{"compound": "ZrO2:Sm (Pca2₁, 12.5% cation-site substitution, 3.12% of O sites vacant for charge balance)", "system": "relaxed lattice parameters and positions (zero stress), one Zr28Sm4O62 SQS, no configurational averaging", "method": "HSE06", "remark": "not checked against measurements; a more distorted form of the stress-free polar phase is lower; 4f levels left out", "calculated band gap (counting any defect levels) [eV]": 5.1}
{"compound": "α-quartz SiO2", "system": "B(Si)-C(Si) pair, charge 0, spin 1/2, about C1 symmetry, nucleus: O with 1 Si at 1.66 Å, with the most spin", "method": "HSE06", "net p spin on the atom (in its PAW sphere) [electrons]": 0.725}
{"compound": "PF2O adsorbate on Mo(110)", "method": "rev-vdW-DF2", "shortest bond from adsorbate O to surface Mo [Å]": 2.23, "shortest bond from adsorbate P to surface Mo [Å]": 2.39, "O-P bond length within the adsorbate [Å]": 1.61, "longest P-F bond length within the adsorbate [Å]": 1.60}
{"compound": "the gas-phase abstraction SiH(CH3)3 + OH → Si(CH3)3 + H2O", "method": "CCSD(T)//ωB97X-D3(BJ)", "remark": "the same calculation in ωB97M-V missed its lab check on activation energies", "activation enthalpy at 298 K (from separated reactants, doublet path) [kJ/mol]": -7.1}